Simulation summary

methylated amorphous SiO$_{2}$ as a model for SiOCH, with 2.8 Si–CH$_{3}$ nm⁻² and 1.4 OH nm⁻², PH3 adsorbed, slab cell with a surface area of 1.45 nm²
functional: transition-state theory on optB88-vdW//r²SCAN+rVV10
remark: not checked against measurements; one patch of a glass that a learned potential made; the slab may have a lower form
Arrhenius activation energy of molecular desorption at 250 °C: 0.39 eV
log10(k$_{des}$/s⁻¹) for molecular desorption at 150 °C: 9.8
log10(k$_{des}$/s⁻¹) for molecular desorption at 250 °C: 10.7
log10(k$_{des}$/s⁻¹) for molecular desorption at 350 °C: 11.3
log10(k$_{des}$/s⁻¹) for molecular desorption at 450 °C: 11.7